DFT results

SrAg2GeS3Se (P1, No. 1) | DFT (PBEsol) (remark: doubtful: the gap is so narrow that the bands may be inverted) | reciprocal of the direction-averaged inverse hole effective mass 0.366 mₑ
BaHN (I4mm, No. 107) | r2SCAN+D3(BJ) | reciprocal of the direction-averaged inverse hole effective mass 0.785 mₑ
Rb4OSe (P4/mmm, No. 123) | r2SCAN+D4 (remark: doubtful) | reciprocal of the direction-averaged inverse hole effective mass 3.656 mₑ
InAlGaAs2P (Cm, No. 8) | DFT (PBEsol) | reciprocal of the direction-averaged inverse hole effective mass 0.131 mₑ | Hill shear modulus 36.83 GPa | Hill Young's modulus EH 93.67 GPa | largest normal-mode wavenumber at the simulation cell's Brillouin-zone center 374.0 cm^-1 | energy of mixing ΔE_mix (reference states: InAl2As2P and InGa2As2P, both in space group P3m1) 2.043 meV/atom | Poisson's ratio νH in the Hill approximation 0.272
RbIrSe2 (R-3m, No. 166) | DFT-LDA | reciprocal of the direction-averaged inverse hole effective mass 0.690 mₑ
Hf2H4Se3S (Cm) | HSE06+D3(BJ) (remark: doubtful) | reciprocal of the direction-averaged inverse hole effective mass 0.300 mₑ
TlMgGaI2Br4 (C2, No. 5) | DFT-LDA | reciprocal of the direction-averaged inverse hole effective mass 0.708 mₑ
TaGaF6 (Fm-3m) | r2SCAN+SOC | reciprocal of the direction-averaged inverse hole effective mass 1.025 mₑ
SrSF (C2/m) | WC | reciprocal of the direction-averaged inverse hole effective mass 2.532 mₑ
SbScSe2Te (Cm, No. 8) | DFT-LDA | reciprocal of the direction-averaged inverse hole effective mass 0.371 mₑ
Li2Ga2S3Se (C2, No. 5) | r2SCAN+rVV10 | reciprocal of the direction-averaged inverse hole effective mass 0.602 mₑ
CdHgZn6Te8 (P3m1, No. 156) | DFT (PBEsol) | reciprocal of the direction-averaged inverse hole effective mass 0.185 mₑ | Hill shear modulus 20.30 GPa | Hill Young's modulus EH 53.26 GPa | single-crystal elastic constant C11 74.98 GPa | single-crystal elastic constant C12 34.86 GPa
K2Ag2TiS4 (C222, No. 21) | DFT (r2SCAN) | reciprocal of the direction-averaged inverse hole effective mass 0.800 mₑ
BaSr2CaSe4 (P2/m) | DFT (r2SCAN) | reciprocal of the direction-averaged inverse hole effective mass 0.474 mₑ
Zn3AsCl3 (Pm, No. 6) | DFT (PBEsol) | reciprocal of the direction-averaged inverse hole effective mass 0.291 mₑ | Hill shear modulus 12.46 GPa | Hill Young's modulus EH 32.40 GPa | Poisson's ratio νH in the Hill approximation 0.300 | isotropic aggregate VP 3.494 km/s | polycrystalline transverse sound velocity 1.866 km/s
Fr2Rb6TeSe3 (Fmm2, No. 42) | DFT (PBEsol) | reciprocal of the direction-averaged inverse hole effective mass 1.697 mₑ | Hill shear modulus 5.58 GPa | Hill Young's modulus EH 14.78 GPa | largest normal-mode wavenumber at the simulation cell's Brillouin-zone center 101.2 cm^-1 | energy of mixing ΔE_mix (reference states: FrRb3Te2 and FrRb3Se2, both in space group P-4m2) 4.534 meV/atom | Poisson's ratio νH in the Hill approximation 0.324
Sb4O4SeS (Pm, No. 6) | r2SCAN+D4 (remark: doubtful) | reciprocal of the direction-averaged inverse hole effective mass 0.837 mₑ
Ba2La2Ag2SeS5 (Cm) | WC | reciprocal of the direction-averaged inverse hole effective mass 0.582 mₑ
In2PbCl2Br2 (C2/m) | rVV10 | reciprocal of the direction-averaged inverse hole effective mass 0.718 mₑ | Hill shear modulus 4.68 GPa | Hill Young's modulus EH 13.05 GPa | Poisson's ratio νH in the Hill approximation 0.395 | isotropic aggregate VP 2.389 km/s
MgGePN (I212121, No. 24) | DFT (r2SCAN) | reciprocal of the direction-averaged inverse hole effective mass 0.454 mₑ | Hill shear modulus 49.91 GPa | Hill Young's modulus EH 127.4 GPa | largest normal-mode wavenumber at the simulation cell's Brillouin-zone center 598.5 cm^-1 | energy of mixing ΔE_mix (reference states: MgGeP2 and MgGeN2, both in space group I-42d) 210.5 meV/atom | Poisson's ratio νH in the Hill approximation 0.276
Ga2TaNbO8 (P2, No. 3) | DFT (PBEsol) (remark: doubtful) | reciprocal of the direction-averaged inverse hole effective mass 2.087 mₑ
Al2Sn2Si2O11 (P-1, No. 2) | SCAN+rVV10 | reciprocal of the direction-averaged inverse hole effective mass 3.252 mₑ
BaTa2F6 (P-31m, No. 162) | TM | reciprocal of the direction-averaged inverse hole effective mass 0.280 mₑ
Cs2K2BeAs2 (R-3m, No. 166) | HISS | reciprocal of the direction-averaged inverse hole effective mass 1.461 mₑ | Hill shear modulus 3.96 GPa | Hill Young's modulus EH 10.92 GPa | single-crystal elastic constant C11 25.30 GPa | single-crystal elastic constant C12 9.86 GPa | single-crystal elastic constant C13 8.14 GPa